First-principles data

Calculations on the band of the twist of NH2 bonded to Hf and Si (mixed with the wag of NH2 bonded to Hf and Si; the higher in wavenumber of 2 such; one mode per cell) at the reacting site after the step N-HfCl2(NH2)* + NH3 → N-HfCl(NH2)2* + HCl (earlier: HfCl4 binds at N-H and loses Cl as HCl, then NH3 replaces the grafted group's Cl with NH2, releasing HCl) on β-Si3N4(0001) with 6.0 NH2 and 6.0 NH per nm² (1.5 nm² cell) with r2SCAN+rVV10 (remark: the product may have lower forms) yield a band composition (share of the assigned motion) of 48 %.
With r2SCAN meta-GGA, we obtain for an In atom (bonded to 6 O; 3.38 Å from the defect) at an O vacancy with two H 2.2 and 4.7 Å away (charge +2; as one H on metal and a hydroxyl; the missing O was bonded to 2 In, 1 Ga and 1 Zn; the metals nearest to the vacant site are Zn at 2.0 Å, Ga at 2.1 Å, In at 2.5 Å, In at 2.9 Å and Ga at 3.2 Å) in amorphous indium gallium zinc oxide with an atomic ratio of In:Ga:Zn = 1:2:1 (remark: such values missed their lab check, which had only other elements; a learned potential made the glass; the sign means little, as η is near 1) a ¹¹⁵In quadrupolar coupling constant C_Q of -155 MHz and a quadrupolar asymmetry of 0.93.
With r2SCAN meta-GGA, we obtain for the S(O) defect in HfZrO4 [Pc] (orthorhombic (polar), (001) planes occupied alternately by Hf and Zr, defect charge 0, O site with CN = 3, C1 local symmetry) an interatomic distance d_S–Hf from the defect S, averaged over 2 adjacent Hf atoms of 2.374 angstrom and a net μ_spin of 0 μ_B.
With rev-vdW-DF2, we obtain for SiH2Cl2 adsorbed on Si-terminated C54-TiSi2(111) precovered with 3.9 (Cp) per nm² (slab area 1.82 × 10⁻¹⁴ cm² per cell) (remark: the layer has a lower arrangement that the search missed) a Bader net charge Q_ads of 0.00 e, a ΔΦ_ads of -0.02 eV and a highest unscaled harmonic adsorbate frequency ω_max of 2224 1/cm.
With harmonic transition-state theory on r2SCAN+rVV10//rev-vdW-DF2, we obtain for adsorbed (CH3)3CNH2 → adsorbed CH3C(CH2)(CH3)NH2 + adsorbed H on Ru(0001) bearing 3.1 Me-amd ligands per nm² (1.59 nm² cell, Me-amd: N,N'-dimethylacetamidinate) (remark: the same calculation in rev-vdW-DF2 missed its lab check on clean surfaces' barriers; may be too fast, as any rise to the separated fragments isn't counted) a log10 of the forward rate constant in s⁻¹ at 200 °C of 2.2, a log10 of the forward rate constant in s⁻¹ at 300 °C of 3.6, a log10 of the forward rate constant in s⁻¹ at 400 °C of 4.6 and a log10 of the reactive sticking probability at 300 °C, assuming no blocking by the layer of -9.0.
With harmonic transition-state theory on r2SCAN+rVV10//rev-vdW-DF2, we obtain for cleavage of HN(CH3)2* into N(CH3)2* + H* on a D0₂₃ ZrAl3(110) slab terminated by Al (remark: the same calculation in rev-vdW-DF2 missed its lab check on barriers) a log10 of the forward rate constant in s⁻¹ at 200 °C of 3.2, a log10 of the forward rate constant in s⁻¹ at 300 °C of 5.0, a log10 of the forward rate constant in s⁻¹ at 400 °C of 6.3, a log10 of the reverse rate constant in s⁻¹ at 300 °C, per site at unit coverages of -1.5 and a log10 of the fraction of gas-phase collisions with the surface that lead to reaction at 300 °C of -0.7.
Calculations on a P atom (bonded to 3 Cl, and to Ir of the surface) of intact adsorbed PCl3 on bare Ir(111) (coverage 0.98 per nm²) with r2SCAN ΔSCF on r2SCAN+rVV10 geometries (remark: not checked against measurements; at best metastable, as a reacted form is lower) yield a P 2p3/2 BE shift from P with 3 bonded Cl neighbors in PCl3 vapor (WF of the adsorbate-free surface added) of -1.89 eV, a P 2p3/2 binding-energy shift excluding final-state relaxation, with the pre-adsorption surface work function added (reference: P bonded to 3 Cl in gas-phase PCl3) of 1.34 eV and a final-state (FS) term of the P 2p3/2 CLS (ref. P bound to 3 Cl in PCl3 gas, adsorbate-free surface WF added) of -3.23 eV.
Calculations on Ar at the coincidence interface of Cu(111) with Ta-terminated trigonal Ta2N(0001) (one solute atom per 0.72 nm², matched at 13:9 surface cells, rotated by 13.9°, Ta2N strained by -1.2% and -1.2%) with r2SCAN meta-GGA (remark: not checked against measurements; an idealized interface, with no sites tried inside the Ta2N) yield a solute segregation energy to the lowest-energy site from a substitutional site in bulk Cu (negative if bound) of -0.34 eV.
With PBEsol on HSE06 geometries, we obtain for F on O's site next to a vacancy of O in HfO2 [Pca21] (charge 0, spin 1/2, on the O site with 3 Hf at a mean 2.10 Å and the O site with 4 Hf at a mean 2.18 Å, about C1 symmetry, nucleus: Hf with 6 O at 2.06 to 2.22 Å, 3.25 Å from the atom with the most spin) (remark: the electron may be partly the host's own) an integrated spin magnetization in the atom's Voronoi volume of 0.128 electrons.
Calculations on an O atom (bonded to 4 In; 3.37 Å from the defect) at interstitial H (charge -1; as a hydroxyl; nearest metals Ga at 2.4 Å, In at 2.6 Å, In at 2.7 Å, In at 2.8 Å and In at 2.9 Å) in a-In-Ga-O (cation ratio In:Ga = 3:1) with r2SCAN meta-GGA (remark: such values missed their lab check; a learned potential made the glass; metals trap two of the electrons, and in HSE06 such forms are almost never as stable as charge +1; includes a lasting rearrangement of the glass) yield a nuclear quadrupole coupling constant C_Q of ¹⁷O of -2.23 MHz and a quadrupolar asymmetry of 0.88.
Calculations on the recoil ejection of H from the surface of Si(111):H (one H per top Si atom) plus 3.5 nm⁻² of extra H (T = 0 K, cell area A = 1.15 nm², E_recoil = 4.112 eV, outward and ⊥ surface, outermost H bound to 1 surface Si, single trajectory) with r2SCAN molecular dynamics yield an outward z-displacement of H at time 1.98 fs of 0.54 angstrom, an outward z-displacement of H at time 4.35 fs of 1.06 angstrom, an outward z-displacement of H at time 7.54 fs of 1.55 angstrom, an outward z-displacement of H at time 11.76 fs of 2.00 angstrom and an outward z-displacement of H at time 18.93 fs of 2.55 angstrom.
With r2SCAN on r2SCAN+rVV10 geometries, we obtain for an unsupported 6-cation-layer (001) slab cleaved from ferroelectric o-ZrO2 (Pca21) (c polar, 53 Å² 1×2 cell, 2 × (OH⁻ on the P+ surface, H⁺ on the P− surface), 1 Zn replacing Zr in the outermost cation layer at P+, 1 oxygen vacancy per cell) (remark: not checked against measurements; the doped film is only metastable) an E_sol (wurtzite ZnO consumed, monoclinic ZrO2 released) of 0.410 eV per Zn.
Calculations on the Ag(Zn) defect in zinc-blende ZnS [F-43m] (global-minimum configuration found for each charge state) with r2SCAN meta-GGA (remark: not checked against measurements) yield a trap level Et − Ev (0/-) of 0.41 eV, a shift per unit pressure of the (0/-1) defect level measured from the valence band edge, ET − EV of 1 meV/GPa and a linear pressure coefficient of E_CBM − ε(0/-1) of 57 meV/GPa. Experimentally, ZnS (phase not stated) has a defect level above the valence band of 720 meV (for Ag, acceptor).
Calculations on the reaction Et* + H* → C2H6 (ligand's removal by adsorbed hydrogen; following C2H6 → Et* + H*) on bare W(110) (1.13 nm² cell) with transition-state theory on rev-vdW-DF2//r2SCAN+rVV10 (remark: not checked against measurements) yield a log10 of k in 1/s for the activated step at a temperature of 100 °C of -5.1, a log10 of k in 1/s for the activated step at a temperature of 200 °C of -0.9, a log10 of k in 1/s for the activated step at a temperature of 300 °C of 1.8 and a log10 of k in 1/s for the activated step at a temperature of 400 °C of 3.8.
With r2SCAN molecular dynamics, we obtain for the recoil ejection of Cl from the surface of monolayer of MoS2, then modified (S replaced by Cl: 1.4 per nm²) (kick along the outward normal to the Cl atom, which has 3 Cl-Mo bonds to the surface and is outermost, 1.40 nm² cell at 0 K) (remark: not checked against measurements; the fragment may still share charge with the slab where its flight was stopped) a threshold energy for recoil ejection of 3.02 eV and a minimum recoil energy for ejection over the removal energy at frozen geometry of 1.02.
Calculations on Hf(NH2)F3 + NH3 → Hf(NH2)2F2 + HF (gas-phase protonolysis) with collision-limit rate theory on ωB97M-V//ωB97X-D3(BJ) (remark: this method missed its lab check on rates; no saddle was found, and the real rate may be far lower) yield a log10 rate constant (upper bound, cm3 molecule-1 s-1, 100 °C, high-P limit) of -25.1, a log10 rate constant (upper bound, cm3 molecule-1 s-1, 200 °C, high-P limit) of -21.7, a log10 rate constant (upper bound, cm3 molecule-1 s-1, 300 °C, high-P limit) of -19.5 and a log10 rate constant (upper bound, cm3 molecule-1 s-1, 400 °C, high-P limit) of -17.9.
Calculations on the gas-phase reaction Hf(MeCp)2(CH3)2 + cyclo[CH2SiH2CH2SiH2] → Hf(CH2SiH2CH2SiH2(cyclo[CHCHCHCHC(CH3)]))(MeCp)(CH3)2 (second reactant: a molecular model of a carbosilane ring of two Si; surface modeled: a low-k organosilicate) with transition-state theory with Eckart tunneling on ωB97M-V//ωB97X-D3(BJ) (remark: not checked against measurements; another of the model's groups binds in the highest saddle, which may lie too low; part of the path wasn't followed, so the barrier may be higher) yield a log₁₀ of the rate coefficient in cm³ molecule⁻¹ s⁻¹ at 100 °C in the high-pressure limit of -46.7, a log₁₀ of the rate coefficient in cm³ molecule⁻¹ s⁻¹ at 200 °C in the high-pressure limit of -40.3, a log₁₀ of the rate coefficient in cm³ molecule⁻¹ s⁻¹ at 300 °C in the high-pressure limit of -36.0 and a log₁₀ of the rate coefficient in cm³ molecule⁻¹ s⁻¹ at 400 °C in the high-pressure limit of -33.0.
With r2SCAN+rVV10, we obtain for the band of the C-C stretch of CH2 bonded to C and Ru (mixed with the C-C stretch of CH3 bonded to C; one mode per cell) at the reacting site after the step Ru(dmbd)(CO)3 → Ru(dmbd)(CO)2* + CO* (dmbd = 2,3-dimethylbutadiene) on bare Mo(110) (1.1 nm² cell) (remark: not checked against measurements; the product may have lower forms) an absolute IR intensity A per cell (E-field perpendicular to the surface) of 0.2 km/mol.
With DD-r2SCAN, we obtain for Al(Y)–Al(Y) in C-type Y2O3 (global-minimum configuration found for each charge state) (remark: not checked against measurements) a defect relaxation volume in charge state -1 at EF = E_VBM of -20.2 Å³ and a defect relaxation volume in charge state -1 at EF = E_CBM of -24.9 Å³.
Calculations on the recoil ejection of Ga(OH) from the surface of GaN(0001) with OH on three in four of the top Ga atoms and H2O on the rest (recoil: 11.01 eV to whole Ga(OH), direction: outward normal, Ga-N bonds to surface: 3, depth of group's Ga below highest atom: 2.34 Å, cell: 1.05 nm², temperature: 0 K, one trajectory) with r2SCAN molecular dynamics yield a potential energy change at 151.3 fs of 8.53 eV and a potential energy change at 193.3 fs of 8.18 eV.
With r2SCAN meta-GGA, we obtain for an In atom (bonded to 6 O; 2.97 Å from the defect) (the higher in shift of 2 such) at interstitial H (charge -1; as a hydroxyl; nearest metals Zn at 2.4 Å, In at 2.5 Å, Zn at 2.7 Å, In at 2.8 Å and In at 3.0 Å) in amorphous indium gallium zinc oxide with an atomic ratio of In:Ga:Zn = 4:1:1 (remark: not checked against measurements; a learned potential made the glass; it may ionize in a larger cell; metals trap two of the electrons, and in HSE06 such forms are almost never as stable as charge +1; without the cell's charged background, about 0.2 eV higher per unit of positive charge; with the core hole its sign may differ) a ΔEB(In 1s, initial state) with respect to the pristine-film In average of 0.69 eV and an initial-state In 1s core-level shift (CLS) from the same atom's binding energy in the pristine structure of 0.04 eV.
Calculations on a Ga atom (bonded to 4 O at 1.83 to 1.86 Å) in a-Ga-Zn-O (cation ratio Ga:Zn = 5:1) (quenched structure 4, no defects) with HSE06 on r2SCAN geometries (remark: such values missed their lab check; a learned potential made the glass) yield a C_Q (e²qQ/h) of ⁷¹Ga of 9.5 MHz.
Calculations on an O atom (bonded to 3 In and 1 Ga; 3.67 Å from the defect) at an O vacancy (charge 0; the missing O was bonded to 1 In and 2 Ga; nearest metals In at 1.8 Å, Ga at 1.8 Å, Ga at 2.7 Å, Ga at 3.0 Å and In at 3.6 Å) in a-In-Ga-O (cation ratio In:Ga = 2:1) with r2SCAN meta-GGA (remark: not checked against measurements; a learned potential made the glass; the structure isn't a minimum in HSE06; it may ionize in a larger cell; with the core hole its sign may differ) yield a ΔEB(O 1s, initial state) with respect to the pristine-film O average of -0.32 eV and an initial-state O 1s core-level shift (CLS) from the same atom's binding energy in the pristine structure of 0.00 eV.
Calculations on wurtzite AlN alloyed with Mg and Sn at 8.33% and 8.33% of the cation sites, respectively (σ = 0, Al40Mg4Sn4N48 SQS (one configuration), homogeneous P reversal, wurtzite → h-BN-like → inverted wurtzite) with DFT-LDA (remark: the same calculation in r2SCAN+rVV10 missed its lab check; real films switch at far lower fields) yield an Ec (intrinsic, max. path slope, forward) of 24.7 MV/cm and an Ec (intrinsic, max. path slope, backward) of 23.8 MV/cm.